Q: What does r2SCAN ΔSCF on r2SCAN+rVV10 geometries give for a Cl atom (bonded to Hf) of intact adsorbed HfCl4 on bare Pd(111) slab (coverage 0.95 per nm²) (remark: its lab check passed, but had no case like this; a charge-transfer final state, so the main line may lie higher)?
A: The BE(Cl 2p3/2) relative to the Fermi edge with single-line experimental calibration is 197.74 eV.

Q: What does r2SCAN ΔSCF on r2SCAN+rVV10 geometries give for a Cl atom (bonded to Si of the surface) of reacted BCl3 (split into BCl2F (with F from the slab, with no bond to the surface) and Cl (on Si)) on (111) face of silicon whose topmost atoms each carry a single fluorine atom (coverage 0.87 per nm²) (remark: its lab check passed, but had no case like this; an idealized termination; other products may be lower)?
A: The BE(Cl 2p3/2) relative to E_vac of the surface prior to adsorption (single-line experimental calibration) is 205.32 eV.